Calculated properties

compound & space group & system & functional & remark & surface energy [J/m²] \\
\hline
TlS (2 1 0) & Fm-3m & - & r²SCAN & perhaps lowered by a distortion & 0.2 \\
ordered In0.8Ga0.2N (1 0 0) & Cmc21 & - & r²SCAN & - & 1.5 \\
NbW9 & P2/m & (010) surface & r²SCAN & - & 3.4 \\
PtHf6Sb2 (20-21) & P-62m & - & r²SCAN & - & 1.8 \\
Be2Ni2CoHo (2 0 1) & Cmmm & - & r²SCAN & - & 2.1 \\
Be2OsRe3Zr3 (1 1 6) & P4322 & - & r²SCAN & - & 2.7 \\
Hf6IrSb2 & P-62m & (11-21) surface & r²SCAN & - & 1.7 \\
MgZr3N & P3m1 & (10-11) surface & r²SCAN & - & 1.4 \\